Compound & Space group & Case & Theory & Remark & Result \\
\hline
4H-SiC & #186 & Ti$_{\mathrm{Si}}$–C$_{\mathrm{Si}}$ pair, most stable geometry for each charge state & DD-r2SCAN & not checked against measurements & relaxation volume in charge state 0 -4.8 Å3; dE_f/dε for biaxial strain in the (001) plane, tension positive, q = 0 77 meV/%; strain derivative of the defect formation energy for uniaxial stress along [100] (tensile strain positive), charge state 0, minimum over defect orientations 1 meV/%; strain derivative of the defect formation energy for uniaxial stress along [100] (tensile strain positive), charge state 0, maximum over defect orientations 48 meV/% \\
NiSi$_2$ & - & large monolayer-high island on the (111) surface, fluorite lattice, unreconstructed, island equilibrium shape at 0 K by Wulff construction over the A-type step (close-packed, square microfacet), B-type step (close-packed, triangular microfacet) and [11-2]-oriented open step & RPBE on rescaled PBEsol geometries & the same calculation in r2SCAN+rVV10 missed its lab check; not converged with the slab's thickness or the k-mesh & greatest island width divided by narrowest island width 1.15; fraction of the island perimeter made up of A steps 0.0 %; fraction of the island perimeter occupied by B steps 100 %; open [11-2] step share of the island perimeter 0.0 % \\
adsorbate-free Al(111) & - & band of the antisymmetric Si-C stretch of CH3 bonded to Si (mixed with the rock of CH3 bonded to Si; 2 modes per cell) at the reacting site before the step SiMe3* → SiMe2* + Me* (earlier: SiMe3(NMe2) dissociates at its bond to NMe2), 1.1 nm² supercell & GGA-PBEsol & such values missed their lab check in r2SCAN+rVV10 & intensity-weighted band centre (harmonic) 654 cm⁻¹ \\
shorted MIM capacitor with a wurtzite Al$_{0.67}$Sc$_{0.33}$N(0001) dielectric and Pt(111) electrodes & - & 8 cation planes, ordered alloy, rarer cation in zigzag chains, fcc Pt strained to fit, abrupt single-domain slab, top electrode terminated by an Ta plane in place of its first Pt plane, P pointing toward the top interface & r2SCAN+rVV10 & not checked against measurements; an electrode reconstructed & normalized out-of-plane polarization P/P$_{bulk}$ in the middle of the film 100 % \\
amorphous InGaZnO4 with 6.9 OH per nm² & - & band of the symmetric Si-O stretch of O bonded to Ga and Si (mixed with the Ga-O stretch of O bonded to Ga and Si; one mode per cell) at the reacting site after the step O-H* + O-SiH2(NEt2)* → (O)2SiH2* + HNEt2 (earlier: SiH2(NEt2)2 binds at O-H and loses NEt2 as HNEt2), 1.2 nm² cell & rev-vdW-DF2 & not checked against measurements; one small patch, and a learned potential made the glass; the product may have lower forms & infrared intensity per cell for polarization perpendicular to the surface 94 km/mol \\
gas-phase proton-transfer reaction Al(C$_2$H$_5$)$_2$F + HF → Al(C$_2$H$_5$)F$_2$ + C$_2$H$_6$ & - & - & transition-state theory with Eckart tunneling on PW6B95-D3(BJ)//ωB97X-D3(BJ) & the same calculation in ωB97M-V missed its lab check on rates; overstated, as the saddle lies below the reactants & log10 of the high-pressure-limit rate constant (cm³ molecule⁻¹ s⁻¹) at 100 °C -10.7; log10 of the high-pressure-limit rate constant (cm³ molecule⁻¹ s⁻¹) at 200 °C -11.2; log10 of the high-pressure-limit rate constant (cm³ molecule⁻¹ s⁻¹) at 300 °C -11.6; log10 of the high-pressure-limit rate constant (cm³ molecule⁻¹ s⁻¹) at 400 °C -11.8 \\
adsorbate-free Mo(110) & - & band of the symmetric C-H stretch of CH3 bonded to C (2 modes per cell) at the reacting site after the step AlMe2(OiPr) → AlMe(OiPr)* + Me*, 1.1 nm² supercell & r2SCAN+rVV10 & such values missed their lab check in r2SCAN+rVV10; the product may have lower forms & ω$_{harm}$ (lowest mode of the band) 2992 cm⁻¹; harmonic frequency ω of the band's highest-frequency mode 3008 cm⁻¹ \\
Zn$_3$MgSe$_4$ & #215 & Ti$_{\mathrm{Zn}}$, atomically ordered alloy & DD-RSH-CAM & this method missed its lab check & q$_{max}$ (stable charge states) 2 e; lowest value of q among the stable charge states 0.00 e \\
slab model of the tetragonal ZrO$_2$ (101) surface (P42/nmc, free-standing, 5 cation layers) & - & indexed in a 3.6 × 3.6 × 5.2 Å basis, double-sided replacement of oxygen with NH, 4 per side per 45 Å² cell & r2SCAN+rVV10 & not checked against measurements; sensitive to the arrangement of H & magnitude of the vacuum-level offset between the two faces 0.06 eV \\
vacancy-compensated Y-doped Pca2₁ HfO$_2$ (Y on 12.5% of cation sites, vacancies on 3.12% of O sites) with the dopants filling adjacent cation planes normal to b in turn & - & Hf$_{28}$Y$_4$O$_{62}$ cell at zero stress, most favorable ferroelectric switching path found without constraints in 32 formula units & HSE06 on r2SCAN+rVV10 geometries & not checked against measurements & ferroelectric switching barrier 40.3 meV per formula unit \\
non-crystalline In-Ga oxide of metal composition In:Ga = 1:5 & - & O atom (bonded to 3 Ga at 1.87 to 1.99 Å), defect-free quenched configuration #5 & HSE06 on r2SCAN geometries & such values missed their lab check; a learned potential made the glass & ¹⁷O quadrupole coupling C_Q (eQV_zz/h) 5.12 MHz \\
CO$_2$/aminated m-HfO$_2$(001) (3.8 μ-NH$_2$ and 3.8 μ-OH per nm²) & - & molecularly adsorbed at 0.95 per nm² & r2SCAN+rVV10 & not checked against measurements; the surface is metastable, as it has a lower form; at best metastable, as a reacted form is lower in r2SCAN+rVV10 & adsorption energy E$_{ads}$ (negative = exothermic) -0.49 eV \\
neighbouring Re_Mo + O_Se defect pair in a free-standing 2H-MoSe$_2$ monolayer & - & - & r2SCAN+rVV10 & such values missed their lab check & (+1/0) thermodynamic transition level above the valence band edge 0.96 eV; (+1/0) thermodynamic transition level below the conduction band edge 0.62 eV; ε(+1/0) vs. vacuum -4.62 eV; (0/−1) thermodynamic transition level above the valence band edge 1.77 eV; (0/−1) thermodynamic transition level below the conduction band edge -0.20 eV; ε(0/-1) vs. vacuum -3.81 eV \\
zircon-type HfSiO$_4$ & - & Y$_{\mathrm{Hf}}$–Si$_{\mathrm{Hf}}$ pair, charge 0, spin 1/2, about Cs symmetry, nucleus: Si with 4 O at 1.59 to 1.65 Å, 3.1 Å from the atom with the most spin & r2SCAN on HSE06 geometries & a lower, rearranged state exists; the isotropic part lacks core polarization & ²⁹Si isotropic hf coupling (A$_{xx}$ + A$_{yy}$ + A$_{zz}$)/3 3.92 MHz; b(²⁹Si) (A∥ = a + 2b) -0.26 MHz \\
elementary step Ti(CH$_3$)Cl$_2$* → TiCl$_2$* + CH$_3$* over Si/Ti-terminated C54-TiSi$_2$(131) with lattice axes ordered a < b < c & - & - & harmonic transition-state theory on optB88-vdW//rev-vdW-DF2 & the same calculation in rev-vdW-DF2 missed its lab check on barriers & log10 of the rate constant of the forward reaction in s⁻¹ at 200 °C 8.1; log10 of the rate constant of the forward reaction in s⁻¹ at 300 °C 8.8; log10 of the rate constant of the forward reaction in s⁻¹ at 400 °C 9.2; log10 of the site-normalized backward rate constant in s⁻¹ at unit coverages, 300 °C 8.8 \\
thermal ALD of HfSi on Si-terminated HfSi(210) (axes b < c < a) from Hf(CH3O)(MeCp)2(CH3), then SiH3N(CH3)2 & - & doses: 10 Pa for 2 s then 100 Pa for 10 s, with 5 s purges & a mean-field microkinetic model on optB88-vdW//rev-vdW-DF2 (worse than guessing on published processes) & this model missed its lab check; the model has no sink for the precursor's carbon, so any that stays limits growth; no growth of HfSi, with solid SiC favoured; that may be false, as this functional puts deposition too far uphill & net Hf deposition per ALD cycle at 200 °C 0.00 atoms/nm²; net Si deposition per ALD cycle at 200 °C 0.00 atoms/nm²; net Hf deposition per ALD cycle at 300 °C 0.00 atoms/nm²; net Si deposition per ALD cycle at 300 °C 0.00 atoms/nm²; net Hf deposition per ALD cycle at 400 °C 0.00 atoms/nm²; net Si deposition per ALD cycle at 400 °C 0.00 atoms/nm² \\
oxidation of the Si–H bond of SiH$_3$-H in aqueous H$_2$O$_2$/NH$_3$ solution & - & stepwise oxidation mechanism, with 3 additional explicit waters, etchant as a preformed complex at 1 M & LC-ωPBE-D3(BJ)/SMD//B3LYP-D4 & this method missed its lab check & ΔG‡(25 °C, largest rise from reactants or any earlier minimum) 130.5 kJ/mol; log10 of the pseudo-first-order Eyring rate constant per bond in s⁻¹ at 25 °C and 1 mol/L preassociated etchant -10.1 \\
ZrHfO$_4$ & #7 & W$_{\mathrm{Hf}}$–Al$_{\mathrm{Hf}}$ pair, polar orthorhombic phase, Hf and Zr in alternate (001) planes, charge -1, spin 1, about C1 symmetry, nucleus: W with 7 O at 1.98 to 2.31 Å, part of the defect and with the most spin & HSE & transition-metal guests' couplings missed their lab check; much of the isotropic part may be the PAW potential's error; the PAW potential made test molecules' isotropic parts too large; the orbital term is left out, and may be large; the isotropic part lacks core polarization; in a test radical the isotropic part was over 25% off the all-electron value & isotropic hyperfine parameter a for ¹⁸³W -184 MHz \\
HCOOH* → HCOO* + H* on Ru(0001) already carrying 2.0 × 10¹⁴ CH$_2$CHCHCH$_2$/cm² & - & 1.02 nm² surface supercell & RPBE//rev-vdW-DF2 & - & E$_{TS}$ − E$_{IS}$, with the adsorbed reactant as initial state 0.17 eV; E$_a$,rev (from separately adsorbed products) 1.05 eV; transition-state destabilisation relative to the clean surface, both energies referenced to the gas (positive = less stable) -0.09 eV \\
hydroxylated α-Al$_2$O$_3$(0001) surface with 15.3 bridging OH groups per nm² & - & band of the antisymmetric Si-C stretch of CH3 bonded to Si (one mode per cell) at the reacting site after the step O-H* + O-SiMe2(NMe2)* → (O)2SiMe2* + HNMe2 (earlier: SiMe2(NMe2)2 binds at O-H and loses NMe2 as HNMe2), 1.4 nm² supercell & GGA-PBEsol & such values missed their lab check in r2SCAN+rVV10; the product may have lower forms & band position (harmonic approximation) 665 cm⁻¹ \\
heavily As-doped Si$_3$Ge (P-4m2) with 1.04% substitution on the Si sublattice (3.8×10²⁰ cm⁻³) & - & ordered alloy, charge-neutral dopants repeated periodically, Si_2Ge_2-coordinated site, cell at the pristine-host r2SCAN lattice, site symmetry mm2 (C2v), spin-orbit omitted & LAK on r2SCAN geometries & not checked against measurements; another form is close in energy, and other methods may prefer it; the sampled k-points may miss some valleys & E$_F$ − E$_{CBM}$ 0.254 eV \\
non-crystalline In-Zn oxide of metal composition In:Zn = 1:2 & - & In atom (bonded to 5 O; 3.90 Å from the defect) at an O vacancy holding two H (charge +2; as one H on metal and a hydroxyl; the missing O was bonded to 2 In and 1 Zn; nearest metals Zn at 1.9 Å, In at 2.0 Å, In at 2.0 Å, In at 3.2 Å and Zn at 3.9 Å) & r²SCAN & not checked against measurements; a learned potential made the glass; without the cell's charged background, about 0.2 eV higher per unit of positive charge; with the core hole its sign may differ & initial-state In 1s binding energy relative to the average for indium in the defect-free film 0.29 eV; In 1s binding energy shift in the initial-state approximation, relative to the same atom without the defect 0.08 eV \\
bare rutile SnO2(110) & - & etch step *Sn + *OH + HCl(g) → *Sn-Cl + H2O(g) (HCl turning OH into H2O; once the site has reacted with 1 HCl), 1.29 nm² cell & RPBE//r2SCAN+rVV10 & not checked against measurements; sensitive to the slab's thickness & ΔE$_{rxn}$ with reactants and products at infinite separation 1.00 eV; net energy change from separated reactants to separated products at the best site located 0.19 eV; final-state energy relative to the separated reactants (products still adsorbed) -0.38 eV \\
adsorbed RuO$_4$ on the mixed Ru/Si-terminated (110) surface of CsCl-type RuSi with a precoverage of 4.1 I atoms per nm² & - & 0.97 nm² surface supercell & rev-vdW-DF2 & this method missed its lab check on clean surfaces; the surface itself rearranges; the layer rearranges into a higher form than its reference, and a lower one may exist & E$_{ads}$ (negative if bound) -3.69 eV; change in adsorption energy relative to the clean surface (positive = weaker binding) 1.05 eV \\